With DFT-PBEsol, we obtain for Zr₃Fe₂Ir (P4/mmm, #123) a density of states within about 0.4 eV of the Fermi level of 0.678 states/eV per atom, a spin polarisation near the Fermi level of 30.71 % and a largest spin moment on one atom of 0.745 μB. Calculations on TaPd₆Te (P4/mmm, #123) with r²SCAN-L yield a density of states within about 0.4 eV of the Fermi level of 0.507 states/eV per atom. Calculations on Y3PtAu2In3 (P31m) with DFT-PBEsol yield a density of states within about 0.4 eV of the Fermi level of 0.514 states/eV per atom. Calculations on the point defect V_Mo× (site 1 of 3) in ordered W₀.₅Mo₁.₅C (P2, #3) (24-atom cell) with HSE12s yield a density of states within about 0.4 eV of the Fermi level of 0.417 states/eV per atom. With DFT-HSE06, we obtain for Pd₆Sn₂P (P31m, #157) a density of states within about 0.4 eV of the Fermi level of 0.219 states/eV per atom. With DFT-PBEsol, we obtain for CaZn₆Ge₂ (P4/mmm, #123) a density of states within about 0.4 eV of the Fermi level of 0.260 states/eV per atom. With DFT-HSE06, we obtain for the point defect Co_Mn (4-fold site) in cubic quadruple perovskite LaMn₇O₁₂ (1 in 14) (remark: doubtful: the run may have ended in a false, metastable or unconverged electronic or spin state) a density of states within about 0.4 eV of the Fermi level of 0.098 states/eV per atom, a spin polarisation near the Fermi level of 100 %, a net spin moment of the cell of 52 μB and a largest spin moment on one atom of 3.659 μB. Calculations on the point defect Li_Cu in TiCoPtCu (Pmmm, #47) (1 in 8) with DFT-PBEsol yield a density of states within about 0.4 eV of the Fermi level of 0.406 states/eV per atom. Calculations on Ti6Fe2CoIr3 (I4mm) with DFT-PBEsol yield a density of states within about 0.4 eV of the Fermi level of 0.894 states/eV per atom, a spin polarisation near the Fermi level of -0.54 %, a largest spin moment on one atom of 0.784 μB and an energy of mixing from Ti3FeIr2 and Ti3FeCo2 in the P4/mmm structure of 0.781 meV/atom. Calculations on a neutral Sc-on-Zn antisite (site 4 of 4) in Mg3ScZn8 (P3m1) (36-atom cell) with DFT-r2SCAN yield a density of states within about 0.4 eV of the Fermi level of 0.355 states/eV per atom. With DFT (LDA), we obtain for BaRhSbF (P4/nmm) a density of states within about 0.4 eV of the Fermi level of 0.463 states/eV per atom. With DFT-r2SCAN, we obtain for BaIrGe (P2₁3, #198) a density of states within about 0.4 eV of the Fermi level of 0.581 states/eV per atom. With DFT-PBEsol, we obtain for WPdNi6 (P4/mmm) a density of states within about 0.4 eV of the Fermi level of 1.096 states/eV per atom. With DFT-r2SCAN, we obtain for Cd substituting for Zn (site 2 of 3) in Y2AgZn4Al3 (C222) (1 in 12) (remark: doubtful) a density of states within about 0.4 eV of the Fermi level of 0.354 states/eV per atom. Calculations on a neutral vanadium interstitial in CsMnVCl₆ (P312, #149) (27-atom cell) with DFT-HSE06 yield a density of states within about 0.4 eV of the Fermi level of 0.156 states/eV per atom, a spin polarisation near the Fermi level of 100 %, a net spin moment of the cell of 26 μB and a largest spin moment on one atom of 4.583 μB. With DFT-r2SCAN, we obtain for the point defect Nb_Zr in Zr₄AuAs (P4/mcc, #124) (1 in 16) a density of states within about 0.4 eV of the Fermi level of 0.719 states/eV per atom. Calculations on FeAl₂ (Fd3̄m, #227) with DFT (LDA) yield a density of states within about 0.4 eV of the Fermi level of 0.647 states/eV per atom. Calculations on BaRh2B2 (I4/mmm) with DFT-r2SCAN yield a density of states within about 0.4 eV of the Fermi level of 0.264 states/eV per atom. Calculations on Ta₉Co₂S₆ (P6̄2m, #189) with OFR2 yield a density of states within about 0.4 eV of the Fermi level of 0.525 states/eV per atom. Calculations on B₆C (R3̄m, #166) with DFT-PBEsol yield a density of states within about 0.4 eV of the Fermi level of 0.160 states/eV per atom. With DFT-PBEsol, we obtain for the point defect La_Y in YSc₂Pd₄In (R3̄m, #166) (1 in 4) a density of states within about 0.4 eV of the Fermi level of 0.596 states/eV per atom. Calculations on the point defect Br_Te (site 1 of 2) in Y₈SbTe₄Se₃ (R3̄m, #166) (1 in 8) with DFT-HSE06 yield a density of states within about 0.4 eV of the Fermi level of 0.385 states/eV per atom. Calculations on the point defect V_As× (5-fold site) in Hf₂GeAs₃ (P4̄m2, #115) (24-atom cell) with DFT (LDA) yield a density of states within about 0.4 eV of the Fermi level of 0.319 states/eV per atom. With DFT-r2SCAN, we obtain for the point defect Ga_Au in AuAl (Pnma, #62) (6.25% Ga) (remark: doubtful: the cells may differ in a second way, such as a distortion that only some of them made, so their differences needn't come from the stated change) a density of states within about 0.4 eV of the Fermi level of 0.206 states/eV per atom. With DFT-r2SCAN, we obtain for the point defect Y_Ti (site 3 of 3) in Ba₂Ti₆O₁₃ (C2/m, #12) (1 in 12) a density of states within about 0.4 eV of the Fermi level of 0.300 states/eV per atom. With DFT-r2SCAN, we obtain for the point defect V_C× in Y₅C (R3̄m, #166) (24-atom cell) a density of states within about 0.4 eV of the Fermi level of 1.288 states/eV per atom. With DFT-r2SCAN, we obtain for the point defect Ru_Fe (13-fold site) in ε-Fe₅Al₈ (1 in 10) a density of states within about 0.4 eV of the Fermi level of 0.336 states/eV per atom, a spin polarisation near the Fermi level of -37.70 %, a net spin moment of the cell of 16.25 μB and a largest spin moment on one atom of 2.446 μB. Calculations on the point defect La_Sc× in La₂ScZrAs₄ (P2/m, #10) (32-atom cell) with DFT-HSE06 yield a density of states within about 0.4 eV of the Fermi level of 0.233 states/eV per atom. With DFT-PBEsol, we obtain for HoCr6Ge6 (P6/mmm) a density of states within about 0.4 eV of the Fermi level of 1.113 states/eV per atom, a spin polarisation near the Fermi level of -28.52 % and a largest spin moment on one atom of 3.676 μB. With DFT-HSE06, we obtain for V₁₁Ir (Immm, #71) a density of states within about 0.4 eV of the Fermi level of 0.938 states/eV per atom. Calculations on the point defect Co_Ni (site 4 of 5) in Pt₂PdNi₅ (R3m, #160) (20% Co) with TM yield a density of states within about 0.4 eV of the Fermi level of 1.163 states/eV per atom, a spin polarisation near the Fermi level of -63.02 %, a net spin moment of the cell of 5.399 μB and a largest spin moment on one atom of 1.890 μB. With PBEsol+U, we obtain for WAlO₄ (Cmmm, #65) a density of states within about 0.4 eV of the Fermi level of 0.072 states/eV per atom.